BiIn₂Se (Fd3̄m, #227) / PBEsol / ρ: 7.925 g/cm3 / mean nearest-neighbour distance: 2.977 Å / a-axis length: 12.02 Å
Cd₄O₅Sn (I4/mmm, #139) / r2SCAN / ρ: 7.801 g/cm3 / mean nearest-neighbour distance: 2.349 Å / a-axis length: 3.392 Å / cell parameter along the c axis: 23.98 Å / ⟨dNN⟩ (O site, 6-fold coordination): 2.399 Å
Ir3Au (R-3m) / r2SCAN / ρ: 21.35 g/cm3 / mean nearest-neighbour distance: 2.705 Å / a-axis length: 2.760 Å / cell parameter along the c axis: 27.37 Å / shortest distance between gold and a neighbouring atom: 2.760 Å
Cr2Fe3Co2 (Cm) / PBEsol / ρ: 8.616 g/cm3 / mean nearest-neighbour distance: 2.365 Å / a-axis length: 16.44 Å / b-axis lattice constant: 3.810 Å / cell parameter along the c axis: 2.407 Å / conventional-cell β: 95.06 deg